With ωB97M-V//ωB97X-D3(BJ), we obtain for the gas-phase silylation Co(Me-amd)2 + SiH4 → Co(Me-amd)(SiH3) + HMe-amd (HMe-amd: N,N'-dimethylacetamidine, Me-amd: N,N'-dimethylacetamidinate) (remark: not checked against measurements) a ΔH of reaction at 298 K of 117.6 kJ/mol, a Gibbs free energy of reaction at 100 °C and 1 bar of 93.0 kJ/mol, a Gibbs free energy of reaction at 200 °C and 1 bar of 85.8 kJ/mol, a Gibbs free energy of reaction at 300 °C and 1 bar of 78.6 kJ/mol and a Gibbs free energy of reaction at 400 °C and 1 bar of 71.3 kJ/mol.
Calculations on Mo diffusion along the fcc Rh Σ3[1-10](111) STGB with r²SCAN (remark: this method missed its lab check) yield a relative stability of substitutional Mo (energy above the lowest-energy Mo state there) of 0.00 eV and an energy of substitutional Mo paired with an Rh-site vacancy, relative to the lowest-energy Mo state there of 1.46 eV.
With RPBE on rescaled r²SCAN geometries, we obtain for one S atom captured by the Ta monovacancy in TaSi₂ (P6₂22) (S coordinated by 5 Si and 1 Ta, vacancy formation energy included, S from H₂S releasing H₂, removed Ta referenced to elemental Ta) (remark: not checked against measurements) a solution energy without ZPE correction of 4.74 eV and an E_sol incl. r2SCAN ZPE of 4.66 eV.
Calculations on the complex formed by N on the O site and a Ga monovacancy (NO–VGa) in β-Ga₂O₃ (C2/m) (with the Ga site 4-coordinated by O (⟨d⟩ = 1.84 Å) and the O site 3-coordinated by Ga (⟨d⟩ = 1.87 Å), net spin moment 0 μ_B at q = -2, 1 μ_B at q = -3) with HISS (remark: one charge is never the lowest (negative U); a lower electronic state was found; the pair isn't bound at some charges; one vibration describes it poorly; from an extrapolated curve; such values missed their lab check) yield a Huang–Rhys factor in charge state -3, starting from the geometry of charge state -2 of 140.
With r²SCAN+rVV10, we obtain for the band of the Mo-O stretch of O bonded to Al and Mo (one mode per cell) at the reacting site after the step O-MoCl4* + H2O → O-MoCl3(OH)* + HCl (earlier: MoCl5 binds at O-H and loses Cl as HCl) on hydroxylated α-Al2O3(0001), with 15.3 bridging OH per nm² (1.4 nm² cell) (remark: the product may have lower forms) a mean length of the bonds involved in the stretch of 1.733 angstrom and a longitudinal Cartesian force constant between the bonded atoms of 38.5 eV/Å².
With r²SCAN+rVV10, we obtain for the reaction Si-N + H2S → Si-SH + H-N of one molecule with one Si-N bond in amorphous Si2N2O (at one 1.87 Å bond picked for a low transition state and for a low product, with the attacked Si bonded to 1 O and 3 N, and the leaving N to 3 Si at angles of 89° and 153° to the bond, in the product) (remark: a learned potential made the glass) a Si–N distance (attacked atom to leaving atom) of 3.17 angstrom, a Si–S_mol distance at the attacked Si of 2.15 angstrom, an interatomic distance between the reacting molecule's S and the migrating H of 3.64 angstrom and a N(leaving)–H(transferred) distance of 1.01 angstrom.
Calculations on Si₃Ge:V (P-4m2, [V] = 7.5×10²⁰ cm⁻³, 2.08% of Si sites) (ordered alloy, charge-neutral dopants repeated periodically, Si_2Ge_2-coordinated site, cell at the pristine-host r2SCAN lattice, site symmetry mm2 (C2v), spin-orbit omitted) with LAK on r²SCAN geometries (remark: not checked against measurements; another form is close in energy, and other methods may prefer it) yield a ΔE_VBM (doped − undoped, lowest sublevel, maj. spin) of -0.220 eV, a spectral weight of the lowest level of the split valence band edge (majority spin) of 81 %, a doping-induced energy shift of the second-lowest VBM sublevel, majority spin of 1.198 eV, a spectral weight of the next-to-lowest majority-spin level formed by the splitting of the top of the valence band of 8 %, a doping-induced shift of the third-lowest split valence-band-edge level (majority spin) of 1.336 eV and a spectral weight of the third-lowest level into which the valence band edge splits, majority spin of 7 %.
Calculations on an ordered monolayer of the silanetriol C10H7F17O3Si (O-H* + R-Si(OH)3 → O-Si(OH)2R* + H2O, R = 1H,1H,2H,2H-perfluorodecyl) on α-quartz SiO2(10-10) with 7.6 vicinal silanols per nm² (3.82 molecules per nm², 1 per cell) with r²SCAN+rVV10 on rev-vdW-DF2 geometries (remark: not checked against measurements; the silanes aren't cross-linked) yield a per-molecule reaction energy ΔE_r (from the uncoated surface and gaseous reactant, ΔE_r < 0 favorable) of -1.35 eV.
With binary-encounter-Bethe (BEB) theory on G0W0 levels//ωB97X-D3(BJ), we obtain for gaseous SnMeF (name: fluoro(methyl)tin) (remark: not checked against measurements) a k_iz (Maxwellian, T_e = 2 eV) of 3.1e-16 m³/s, a k_iz (Maxwellian, T_e = 3 eV) of 2.2e-15 m³/s, a k_iz (Maxwellian, T_e = 5 eV) of 1.3e-14 m³/s and a k_iz (Maxwellian, T_e = 10 eV) of 6.2e-14 m³/s.
Calculations on the reaction O-H* + SiCl4 → O-SiCl3* + HCl (first ligand exchange) on hydroxylated In₂O₃(111) (bixbyite) with 3.4 μ-OH per nm² (simulation box cross-sectional area: 1.78 nm2) with r²SCAN+rVV10 (remark: the saddle covers only a later part of the step; charges from the smooth valence density) yield an atoms-in-molecules (Bader) charge on the reacting oxygen in the activated complex of -1.48 e, an atoms-in-molecules (Bader) charge on the reacting hydrogen in the activated complex of 0.48 e, an atoms-in-molecules (Bader) charge on the reacting silicon in the activated complex of 2.98 e and an atoms-in-molecules (Bader) charge on the reacting chlorine in the activated complex of -0.52 e.
With HSE, we obtain for Cu on Zn's site in MgZnO2 (Pmc21) (an ordered alloy) a closest copper–oxygen distance, charge state +1 of 1.89 angstrom, an off-center displacement of Cu (charge state +1) of 0.07 angstrom, a closest copper–oxygen distance, charge state 0 of 1.92 angstrom, an off-center displacement of Cu (charge state 0) of 0.05 angstrom, a closest copper–oxygen distance, charge state -1 of 2.06 angstrom and an off-center displacement of Cu (charge state -1) of 0.09 angstrom.
With LAK with a full core hole on r²SCAN geometries, we obtain for an O atom (neighbours Ga at 1.83 Å (which has 5 O), Ga at 1.83 Å (5 O), Ga at 2.04 Å (5 O)) in amorphous In-Ga oxide (In:Ga = 1:5) (defect-free, quenched sample 3, 1 eV broadening, energy scale calibrated to ZnO's measured peak) (remark: such values missed their lab check; a learned potential made the glass) a photon energy at which the O K-edge absorption cross section first reaches 0.25 Mb of 532.51 eV, an O K-edge absorption centroid position in the 528–548 eV window of 538.94 eV, a location of the 1st of 3 maxima in the O K-edge absorption cross-section of 535.0 eV, a position of the 2nd of 3 oxygen K-edge absorption peaks of 540.2 eV and an O K-edge XANES peak position (peak 3 of 3) of 544.4 eV.
Calculations on the Cu(acac)2 + Al(C₂H₅)₃ → Cu(C₂H₅)(acac) + Al(C₂H₅)₂(acac) ligand-transfer reaction in the gas phase (acac: acetylacetonate) with transition-state theory with Eckart tunneling on ωB97M-V//ωB97X-D3(BJ) (remark: not checked against measurements; a far lower saddle may exist; overstated, as the saddle lies below the reactants) yield a log10 of the bimolecular rate constant in cm³/(molecule·s) at 100 °C (high-pressure limit) of -14.6, a log10 of the bimolecular rate constant in cm³/(molecule·s) at 200 °C (high-pressure limit) of -15.0, a log10 of the bimolecular rate constant in cm³/(molecule·s) at 300 °C (high-pressure limit) of -15.3 and a log10 of the bimolecular rate constant in cm³/(molecule·s) at 400 °C (high-pressure limit) of -15.4.
Calculations on an F atom (bonded to Si; F-Si 1.59 Å; one of 2 alike) of intact adsorbed SiF4 on hydroxyl-covered monoclinic HfO₂(001) with a bridging OH density of 7.6 × 10¹⁴ cm⁻² (adsorbed at a surface density of 0.95 × 10¹⁴ per cm²) with r²SCAN ΔSCF on r²SCAN+rVV10 geometries (remark: not checked against measurements) yield a F 1s binding energy shift relative to F bonded to Si in gas-phase SiF₄ of -3.31 eV, a F 1s BE shift, initial-state part (reference: F bonded to Si in gas-phase SiF₄) of -1.84 eV and a core-hole screening part of the F 1s CLS relative to F bonded to Si in an isolated SiF₄ molecule of -1.47 eV.
Calculations on N on O's site in amorphous InGaZnO4 of low density (4.75 g/cm³) (at an O site originally bonded to Ga at 1.84 Å, In at 2.04 Å, In at 2.11 Å, Fermi level at the conduction band minimum, against ½N2 and ½O2) with HSE06 (relaxed in HSE06) (remark: a learned potential made the glass; not checked against measurements, and a related check on crystals missed; one site in one model) yield an E_form, charge state +1 of 5.24 eV.
With ωB97M-V//ωB97X-D3(BJ), we obtain for the vapor-phase exchange reaction of Pt(CH₃)₂(CO)₂ with SiH₃N(CH₃)₂ yielding Pt(N(CH₃)₂)(CH₃)(CO)₂ and SiH₃CH₃ (remark: not checked against measurements) a ΔH of reaction at 298 K of 58.9 kJ/mol, a Gibbs free energy of reaction at 100 °C and 1 bar of 69.2 kJ/mol, a Gibbs free energy of reaction at 200 °C and 1 bar of 71.8 kJ/mol, a Gibbs free energy of reaction at 300 °C and 1 bar of 74.3 kJ/mol and a Gibbs free energy of reaction at 400 °C and 1 bar of 76.9 kJ/mol.
With HSE, we obtain for As on C's site next to a vacancy of C in C (Fd-3m) (net spin 2 μB at charge +1 and 1 μB at charge 0) (remark: the carrier changes its orbital on the way; such barriers missed their lab check, and real ones can be far lower) a classical hole-capture energy barrier from the crossing of the configuration-coordinate curves, initial charge 0 of 0.74 eV and an E_b (Marcus), hole capture, q = 0 of 0.67 eV.
With r²SCAN, we obtain for an O atom (bonded to 3 In and 1 Ga; to 2 In and 1 Ga without the defect; 3.89 Å from the defect) at an O vacancy (charge +2; the missing O was bonded to 1 In and 2 Ga; nearest metals Ga at 1.9 Å, Ga at 2.1 Å, In at 2.1 Å, In at 3.3 Å and Ga at 3.5 Å) in a-In–Ga–Zn–O with cation ratio In:Ga:Zn = 3:2:1 (remark: not checked against measurements; a learned potential made the glass; includes a lasting rearrangement of the glass; without the cell's charged background, about 0.2 eV higher per unit of positive charge; with the core hole its sign may differ) an initial-state contribution to the O 1s binding energy shift from the average over O atoms in the defect-free film of -0.02 eV and an O 1s binding energy shift in the initial-state approximation, relative to the same atom without the defect of -0.10 eV.
With r²SCAN on HSE06 geometries, we obtain for the complex formed by Y on the Hf site and Y on the Hf site (YHf–YHf) in HfSiO₄ (I4₁/amd) (charge 0, spin 1, about C2h symmetry, nucleus: Hf with 8 O at 2.10 to 2.30 Å, 4.14 Å from the atom with the most spin, mean of 2 alike) (remark: the isotropic part lacks core polarization) an A_iso(¹⁷⁷Hf) of -1.19 MHz and a dipolar ¹⁷⁷Hf hyperfine coupling constant T (A∥ = a_iso + 2T) of 0.12 MHz.
Calculations on an O vacancy holding one H in amorphous In-Ti oxide (In:Ti = 5:1) with HSE06 (relaxed in HSE06) (remark: a learned potential made the glass; not checked against measurements; in r2SCAN it would probably ionise first at some sites) yield a σ(E_m,min) over sites, metal-bound H → OH, q = +1 of 0.46 eV and a σ of the lowest single-hop E_m over sites (H transfer from metal to metal, charge +1) of 0.70 eV.
Calculations on the reaction SiH3CH3* → SiH2CH3* + H* on Co/Si-terminated CoSi(100) precovered with 1.9 (EtCp) per nm² (1.56 nm² cell) with RPBE//rev-vdW-DF2 yield a transition-state energy relative to the separately adsorbed products of 0.61 eV and an energy of the activated complex relative to the reactant in the gas phase of -0.07 eV.
Calculations on Pb on the C site (PbC) in Si₂CN₄ (Aea2) with r²SCAN (remark: the spin is unsure) yield an unpaired-spin count for q = +1 of 1, an unpaired-spin count for q = 0 of 0.0, an unpaired-spin count for q = -1 of 1, an unpaired-spin count for q = -2 of 0.0, an unpaired-spin count for q = -3 of 1 and a Pb local moment for q = +1 (PAW sphere) of 0.08 Bohr magnetons.
Calculations on the Co-Ti pair (Co on Cu's site and Ti on Cu's site) in Cu (Fm-3m) (108-site supercell, 3.60 Å apart, on lattice sites 3.57 Å apart, sharing 4 host neighbours) with PBEsol on rescaled r²SCAN geometries (remark: the same calculation in r2SCAN missed its lab check on indium's pairs in Cu and Ag) yield an E_b (positive if bound) of 0.051 eV.
With PBEsol on r²SCAN+rVV10 geometries, we obtain for a short-circuited Pt(111)/Hf₀.₅Zr₀.₅O₂(111)/Pt(111) capacitor with the film in the ferroelectric Pca2_1 phase (6 cation planes thick, ordered alloy, fcc Pt strained to fit the film, abrupt single-domain model, polarization counted from cubic fluorite, with Al in place of all the outermost cations and 1/2 O removed for each outermost cation at its top interface, at the bottom electrode) (remark: the same calculation in r2SCAN+rVV10 missed its lab check; an electrode reconstructed; includes any change in the interface's bonding) a ΔΦ_B for electrons (P away from electrode − P toward electrode) of 0.10 eV.
With RPBE ΔSCF on r²SCAN+rVV10 geometries, we obtain for a Cl atom (bonded to W, and to 2 Ru of the surface) of intact adsorbed WCl5 on 0.25 ML O(hcp)/Ru(0001)-(2×2) (adsorbed at a surface density of 0.99 × 10¹⁴ per cm²) (remark: its lab check passed, but had no case like this) a BE(Cl 2p3/2) relative to the Fermi edge with single-line experimental calibration of 199.02 eV.
With B2GP-PLYP-D3(BJ)//ωB97X-D3(BJ), we obtain for WF₆(thf) → WF₆ + thf in the gas phase (thf: tetrahydrofuran) (remark: not checked against measurements) a bond dissociation energy at 0 K of 0.26 eV.
With ωB97M-V//ωB97X-D3(BJ), we obtain for gaseous SeMe(NEt2) (name: (diethylamido)(methyl)selenium) (remark: the ion is at best metastable) an energy of the relaxed cation relative to the cation at the neutral geometry of -1.06 eV.
Calculations on Si on Hf's site near the interface of HfO2/SiO2 on Si(001) (a-SiO₂, 0.2 Å from interface 3, the 2nd SiO₂/HfO₂ interface, site with 6 O neighbours) with HISS (remark: one site in one model; shallow levels aren't counted) yield a thermodynamically stable charge state across the entire band gap of Si of 0.00 e.
Calculations on cobalt atoms randomly occupying silicon lattice sites in Co₂Si (Pnma) (36% of Si sites or 12.0 defects per 100 total sites, initial magnetic moments parallel, no phonons, isotropic average) with LDA + Kubo-Greenwood on PBEsol geometries (remark: may be somewhat high, as the method gives the perfect crystal a resistivity too; unreliable and perhaps mostly an artifact, as the method gives even the perfect crystal a sizable resistivity; the host has few or slow carriers, so it may be off severalfold; functionals differ widely on it; any ferromagnetism of this host is weak, and may not be real) yield a spin-up residual resistivity (spin parallel to the initial moments) of 130 uOhm cm and a residual resistivity ρ_↓ of the spin channel antiparallel to the initial magnetic moments of 330 uOhm cm.
With DD-PBE0 on HSE06 geometries, we obtain for vanadium on the Ga site in ZB GaAs (charge 0, spin 1, about Td symmetry, nucleus: V with 4 As at 2.47 Å, part of the defect and with the most spin) (remark: transition-metal guests' couplings missed their lab check; the orbital term is left out, and may be large) an isotropic part of the ⁵¹V A tensor of -49.7 MHz and a ⁵¹V anisotropic hyperfine coupling constant b (A_∥ = A_iso + 2b) of 0.00 MHz.
With rev-vdW-DF2, we obtain for the formation of CO* and adsorbed atomic carbon from CCO* on molybdenum (321) precovered with O at an areal density of 18.9 at./nm² (slab area 1.11 × 10⁻¹⁴ cm² per cell) (remark: not checked against measurements; the surface itself rearranges; the layer rearranges into a lower form than its reference; an adsorbed state may be short-lived; the layer rearranges into a higher form than its reference, and a lower one may exist; the layer has a lower arrangement that the search missed; may include a further rebuilding of the surface) a ΔE_r (each adsorbed species calculated separately) of -2.17 eV.
With r²SCAN+rVV10, we obtain for C2H6 adsorbed on bare Ti(0001) (coverage 0.84 per nm², intact) (remark: the slab's magnetism is unchecked; the slab's magnetism is probably much exaggerated) a Φ(with adsorbate) − Φ(without adsorbate) of -0.30 eV and an adsorbate magnetic moment, Hirshfeld spin analysis, magnitude of 0.27 Bohr magnetons.